DFT results

r2SCAN+rVV10 on rev-vdW-DF2 geometries gives an ordered monolayer of the phosphonic acid C8H19O3P (R-PO(OH)2 → RPO3H* + H*, R = octyl, H* on a surface anion) on bare anatase TiO2(101) (remark: not checked against measurements; a small difference, which magnifies errors) a reaction energy ΔEr per molecule inserted into the monolayer (from 2.58 to 3.45 molecules/nm², negative if downhill) of -2.6 eV.